Computed values

compound; symmetry; system; functional; remark; result
bare, unpassivated (001) surface of the C54 polymorph of TiSi2; -; O atom (bonded to Mo, and to Ti of the surface) of intact adsorbed MoO2Cl2, coverage 0.64 × 10¹⁴ cm⁻²; RPBE ΔSCF on r2SCAN+rVV10 geometries; "not checked against measurements; the thin slab distorts; the surface is metastable, as it has a lower form; partly dissociated, with a bond stretched by over 18%; at best metastable, as a reacted form is lower"; O 1s binding energy plus the adsorbate-free surface's work function minus the 1s binding energy of O bonded to Mo in gaseous MoO2Cl2 -4.77 eV
amorphous mixed oxide of indium, gallium and zinc in the atomic proportions 2:1:2; -; "O atom (neighbours Zn at 2.05 Å (which has 4 O), In at 2.16 Å (5 O), In at 2.28 Å (5 O), In at 2.38 Å (5 O); 2.35 Å from the defect) with the most spin in its sphere at interstitial H (charge 0; as H on metal; nearest metals Zn at 1.7 Å, In at 2.0 Å, Zn at 3.1 Å, In at 3.2 Å and Ga at 3.3 Å)"; r2SCAN; "a learned potential made the glass; the structure isn't a minimum in HSE06; this form is never the stable one in HSE06"; "isotropic hyperfine interaction constant of the ¹⁷O nucleus -34.0 MHz; ¹⁷O hyperfine tensor eigenvalue closest to zero -1.0 MHz; intermediate-magnitude principal value of the ¹⁷O hyperfine tensor -1.0 MHz; ¹⁷O HFC tensor principal value of greatest magnitude -99.0 MHz"
L12 Al3Sc; -; germanium substituting for scandium; r2SCAN; not checked against measurements; "lowest eigenvalue of the elastic dipole tensor (positive for lattice expansion) 0.9 eV; P_2, elastic dipole tensor eigenvalue with P_1 ≤ P_2 ≤ P_3 (positive for expansion) 0.9 eV; elastic dipole tensor, max. principal value (> 0 for expansion) 1.0 eV"
zinc-blende Si0.5Ge0.5; F-43m; hydrogen interstitial defect neighboring a missing silicon atom, an ordered alloy, charge -1, spin 1, about C3v symmetry, nucleus: Si with 4 Ge at 2.40 Å, 2.4 Å from the atom with the most spin, mean of 3 alike; HSE06; the isotropic part lacks core polarization; "smallest-magnitude principal value of the ²⁹Si hyperfine tensor -0.37 MHz; median-magnitude eigenvalue of A(²⁹Si) 0.52 MHz; ²⁹Si principal hyperfine coupling constant of largest magnitude -3.04 MHz"
amorphous In-Ga-Zn oxide (In:Ga:Zn = 3:1:1); -; O atom (neighbours In at 2.07 Å (which has 5 O), In at 2.11 Å (5 O), In at 2.12 Å (5 O)), defect-free, quenched sample 2, 1 eV broadening, energy scale calibrated to ZnO's measured peak; r2SCAN with a full core hole; "not checked against measurements; a learned potential made the glass"; "X-ray absorption cross-section σ at O K-edge peak 1 of 3 1.03 Mb; absolute height of the 2nd of 3 peaks in the oxygen K-edge absorption spectrum 0.54 Mb; absolute height of the 3rd of 3 oxygen K-edge absorption peaks 0.79 Mb"
B11 TiAu; P4/nmm; r2SCAN lattice parameters and atomic positions; LAK + Boltzmann transport with a constant mean free path; "the same calculation in r2SCAN missed its lab check; so anisotropic that a polycrystal's value can lie far from the mean"; "apparent charge-carrier density from the modulus of the mean Hall constant at 295 K 5.94 ×10²² cm⁻³; Hall mobility at 295 K normalized to a 1 nm mean free path 0.755 cm² V⁻¹ s⁻¹"
wurtzite AlN; P6_3mc; aluminum-on-nitrogen antisite, charge +2, atom: Al with 2 N at 2.08 to 2.18 Å and 4 Al at 2.25 to 2.69 Å, part of the defect; HSE06 ΔSCF on r2SCAN geometries; such values missed their lab check, which had only other elements; ΔBE(Al 2p) vs. defect-free bulk 0.38 eV
antipolar o-ZrO2 (Pbca) with 6.25% Sc cation substitution compensated by 1.56% vacancies on the O sublattice; -; polar-phase (111) in-plane lattice, ε_∥ = -1%, this phase in its lowest-energy epitaxial orientation, single quasirandom Zr30Sc2O63 supercell; PBEsol; not checked against measurements; theoretical E_gap (counting any defect levels) 3.4 eV
amorphous mixed oxide of indium, gallium and zinc in the atomic proportions 1:4:1; -; Ga atom (bonded to 5 O at 1.89 to 2.04 Å), pristine, quenched model 2; HSE06 on r2SCAN geometries; "such values missed their lab check; a learned potential made the glass"; nuclear quadrupole coupling constant C_Q of ⁷¹Ga -10.8 MHz
an O vacancy with added F near the interface of amorphous SiO2 on amorphous InGaZnO4; -; 5.6 Å into the amorphous SiO2 from interface 1; HSE06; "one site in one model; shallow levels aren't counted"; stable charge state across the a-InGaZnO4 band gap 1 e
slab model of the orthorhombic Pca21 HfO2 (001) surface (free-standing, 6 cation layers); -; bulk P ∥ c, 1×2 cell, 3 × [F⁻(ads) on the +P face, substitutional F_O on the −P face] per 52 Å² cell; HSE06 on r2SCAN+rVV10 geometries; "not checked against measurements; it may have no barrier to the lower form; only metastable; the k-mesh can miss a band edge"; "depth of the bulk conduction band minimum below the vacuum level of the positive polar face 2.35 eV; bulk-based EA of the negatively polarized surface 2.93 eV"
Ru; P63/mmc; in compression along [2-1-10], other stresses relaxed; r2SCAN; -; "lateral strain ε_lat parallel to [0001] at 0.8% axial shortening 0.2 %; lateral strain ε_lat parallel to [0001] at 2% axial shortening 0.4 %; lateral strain ε_lat parallel to [0001] at 4% axial shortening 0.8 %; lateral strain ε_lat parallel to [0001] at 6% axial shortening 1.2 %; lateral strain ε_lat parallel to [0001] at 8% axial shortening 1.7 %; lateral strain ε_lat parallel to [0001] at 10% axial shortening 2.3 %"
amorphous mixed oxide of indium, gallium and zinc in the atomic proportions 5:1:6; -; "Zn atom (bonded to 5 O; to 4 O without the defect; 2.34 Å from the defect) at an O vacancy holding two H (charge +2; as one H on metal and a hydroxyl; the missing O was bonded to 1 In and 3 Zn; nearest metals Zn at 1.8 Å, In at 2.0 Å, Zn at 2.4 Å, Zn at 2.4 Å and In at 3.6 Å)"; HSE06 on r2SCAN geometries; "such values missed their lab check; a learned potential made the glass; includes a lasting rearrangement of the glass"; ⁶⁷Zn NMR quadrupolar coupling parameter C_Q 15.7 MHz
wz-GaN with a cation-site In concentration of 8.33%; -; unstressed, one Ga44In4N48 SQS, uniform polarity inversion across the flat-layer hexagonal state; r2SCAN+rVV10; -; "mean anion–cation relative displacement 1.283 Å; path-averaged Z* per anion -2.97 e"
polar o-ZrO2 with 3.12% of the cations replaced by Zn and 1.56% of the O sites left vacant as compensation; -; unstressed, one Zr31ZnO63 SQS, uniform polarization inversion, SA-type oxygen displacement across the cation planes, Pbcm structure on the path; r2SCAN+rVV10; "this method missed its lab check; real films switch at far lower fields"; "intrinsic coercive field from the maximum slope of the switching path, forward 13.4 MV/cm; intrinsic switching field from the maximum slope of the energy path, backward 13.4 MV/cm"
gas-phase reaction [Ag(NEt2)]2 → 2 Ag(NEt2); -; -; a collision-limit estimate on r2SCAN-D4//PBE0-D3(BJ); not checked against measurements; "upper bound on log10(k∞/s⁻¹) at 200 °C -1.0; upper bound on log10(k∞/s⁻¹) at 300 °C 2.7; upper bound on log10(k∞/s⁻¹) at 400 °C 5.4"
one hydrogen atom introduced into the amorphous Ti35Al15N50 structure; -; in one cell, at the highest saddle of the easiest endless path, with nearby atoms Ti 1.69, Al 1.88, N 2.06 Å away, without zero-point energy; PBEsol on rescaled r2SCAN geometries; "not checked against measurements; one hop may have a higher saddle; for H in metallic glasses such barriers are mostly above the measured ones; a learned potential made the glass"; "permeation activation energy E_P per atom with respect to H2 gas 1.28 eV; E_a for diffusion 1.99 eV"
gaseous SnHEt3; -; name: triethylhydridotin; PBE0-D3(BJ)//ωB97X-D3(BJ); "not checked against measurements; the ion is at best metastable"; "adiabatic electron affinity -0.63 eV; negative-ion vertical detachment energy 0.73 eV"
interstitial H near the interface of amorphous Al2O3 on β-Ga2O3(-201); -; d = 5.3 Å from interface 1 into a-Al2O3, bonding: 1 O (q = +1), 2 Al (q = -1); r2SCAN; "one site in one model; shallow levels aren't counted"; stable charge across the gap of β-Ga2O3 1 e
C16 CuAl2; -; palladium substituting for aluminum; r2SCAN; not checked against measurements; "lowest eigenvalue of the elastic dipole tensor (positive for lattice expansion) -5.9 eV; P_2, elastic dipole tensor eigenvalue with P_1 ≤ P_2 ≤ P_3 (positive for expansion) -1.1 eV; elastic dipole tensor, max. principal value (> 0 for expansion) 1.5 eV"
single Cd atom on freestanding pristine monolayer ZrS2 in the 1T phase; -; TS for passing through the sheet; r2SCAN+rVV10; -; "d_⊥ from the sheet mid-plane 0.02 Å; Q_B(Cd) 0.73 e; nearest-neighbor Cd–S distance 2.43 Å; nearest-neighbor Cd–Zr distance 2.73 Å; structural deformation energy of the sheet 4.39 eV"
amorphous Al2O3 sandwiched between TiN(001) electrodes; -; "Al atom (bonded to 5 O at 1.76 to 2.13 Å; 4.0 Å into the amorphous Al2O3 from the electrode's outer plane) in a stack"; LAK ΔSCF on r2SCAN geometries; "atoms' shifts narrowly missed their lab check; one small model of the interface; the stack has a lower, rebuilt form; the shift's zero is unsure by a few tenths of an eV; the frozen core made Al's shifts 12% off in test molecules"; E_B − ⟨E_B⟩ for Al 2p (average taken in amorphous Al2O3, 3–5.5 Å from the metal) -0.09 eV
gas-phase reaction TiCp(NMe2)3 + NH3 → TiCp(NH2)(NMe2)2 + HNMe2; -; -; ωB97M(2)//PBE0-D3(BJ); not checked against measurements; enthalpy change of the reaction at 298 K 5.4 kJ mol⁻¹
outward hopping of atomic C at the Pd(111) facet; -; 1.7 C atoms/nm², from the most stable subsurface site within 2.15 Å of the surface to the most stable surface site; RPBE + harmonic transition-state theory on rescaled rev-vdW-DF2 geometries and vibrations; -; "log₁₀(k/s⁻¹) at 200 °C 4.3; log₁₀(k/s⁻¹) at 300 °C 5.8; log₁₀(k/s⁻¹) at 400 °C 6.8"